First-principles data

Within GGA-PBE, MgO (space group Fm-3m) is found to have a formation energy of -2.68 eV/atom. Measurements on it find a formation enthalpy of -602 kJ/mol (298 K).

Within r²SCAN, Fe2N2H6O3 (space group R32) is found to have a formation energy of -0.84 eV/atom.